Calculated properties

We ran DFT (PBE) on CdI2-type SiS₂ (remark: doubtful: it includes the strain energy of another functional's geometry) and found that its energy relative to the Ibam phase is 113.4 meV atom⁻¹.